Computed values

With PBE+D3, we obtain for a sheet of GeP (space group C2/m) (1 layer) a conduction band minimum below the vacuum level of 4.19 eV.